| formula | symmetry | theory | result |
|---|---|---|---|
| MnTcO3 | R3c | r²SCAN+U fit to orders | spin-wave bandwidth (total-energy mapping method) 139 meV; Weiss constant from a fit to ordered spin states -696 K; magnon velocity vm by energy-mapping analysis 11.2 km/s; Néel temperature in the mean-field approximation from a fit to the energies of magnetic configurations 657 K |
| gadolinium iron boride (GdFeB₂) | Pnma | r2SCAN | largest site-resolved magnetic moment 7.10 Bohr magnetons; saturation magnetic polarisation Js 1.46 T; magnitude of the spin polarisation of the Fermi-level density of states 46 %; E(lowest non-FM order) − E(FM) -99 meV per magnetic atom |
| P₃O₂F₁₁ | P1 | r²SCAN+D4 | mean atomic volume 14.0 Å3/atom |
| gadolinium lutetium copper germanide (GdLuCu₂Ge₂) | Pmn2₁ | r2SCAN | bulk modulus B0 93 GPa |
| barium manganese tin arsenide (Ba₂Mn₂SnAs₄) | Pm | r2SCAN | total magnetic moment per atom 0.00 Bohr magnetons per atom |
| cadmium dolomite (MgCd(CO₃)₂) | - | G0W0 from r²SCAN (with r²SCAN's spin-orbit coupling added) | theoretical smallest direct gap from G0W0 with spin-orbit coupling 7.71 eV; lowest direct bandgap relative to the fundamental bandgap (one-shot GW with spin-orbit interaction) 0.78 eV |
| CsAuS2 | P2/c | DD-r²SCANH with spin-orbit coupling | minimum direct energy gap less the fundamental gap with the dielectric-dependent hybrid DD-r²SCANH 0.07 eV |
| titanium manganese beryllium silicide (Ti₂Mn₂BeSi) | C2/m | r2SCAN | formation energy per atom -0.40 eV atom⁻¹ |